First-principles data

Compound; System; Functional; Remark; Size of its energy difference between the two domains [eV]
V_O at the 180° (010) domain wall in orthorhombic Pca2_1 HfO2; with the tetragonal pattern kept and the polar layers in register, at -2% biaxial strain across the polar axis, charge +2, defect at (0.25, 0.75, 0.25) of the non-polar parent's cell, 3-fold O site, one defect per 52 Å² of wall; PBEsol on r2SCAN+rVV10 geometries; "not checked against measurements; the two domains differ here, though by symmetry they shouldn't; the periodic cell distorts the wall's potential step; uncorrected for its images' field, which can attract the wall"; 0.053